DFT results

According to optB88-vdW, Mo2AsP in Pmc21 has a density of states within about 0.4 eV of the Fermi energy of 0.670 states/eV per atom and a mixing enthalpy with respect to Pnma MoAs and Pnma MoP of 23.91 meV/atom.

At the SG4 level, Bi$_{Ga}^{×}$ (12-fold site) in hexagonal Sr$_5$Ga$_5$Bi in No. 187 (33-atom cell, from the pure elements) (remark: doubtful: it includes the strain energy of another functional's geometry) shows an E$_f$ of 0.56 eV.

According to mBEEF, Zr2Ti3VC6 in P4/mmm has a density of states within about 0.4 eV of the Fermi energy of 0.260 states/eV per atom.

At the DFT-PBEsol level, the (100) surface of MgHoSn in I4/mmm (4.4 Å film) shows an E$_{surf}$ of 1.01 J/m^2.

At the r2SCAN+rVV10 level, Ta5VFeIr in Pmm2 shows a ΔH$_f$ of -0.22 eV/atom.

According to r2SCAN+rVV10, Ga$_{i}^{×}$ in rhombohedral ScGa$_3$Al$_2$N$_6$ in No. 146 (48-atom cell, from the pure elements) has an E$_f$ of 7.66 eV.

At the DFT-r2SCAN level, Pb substituting for Bi in Zr6PdBi2 in P31m (1 in 6) shows a cell parameter a of 7.965 Å, a cell length c of 3.722 Å, a mean dopant-site bond length (CN = 9) of 3.056 Å and a change in average atomic volume of -0.100 %.

At the DFT (LDA) level, Al5In2GaSb4As4 in P1 shows a calculated bandgap energy of 0.18 eV.